We ran GFN1-xTB (tight binding) on SiC [P3m1] ((11-20) plane strained biaxially by +1.5%) and found that its theoretical smallest direct gap is 2.853 eV. When unstrained SiC (3C, F-43m) is measured, the smallest direct gap is 5.8 eV (X5v-X1c critical point transition, assigned with band calculation, reflectivity).
We ran hybrid DFT (HSE06) on Ba₄ClF₇ [Pm] and found that its theoretical smallest direct gap is 7.501 eV.
When Ga₃AsSb₂ [P6₃mc] (fixed Al₃AsSb₂ cell) is calculated with HISS, the theoretical smallest direct gap is 0.271 eV.
We ran hybrid DFT (HSE06) on PbIn₂I₄ [C2/m] and found that its theoretical smallest direct gap is 2.391 eV.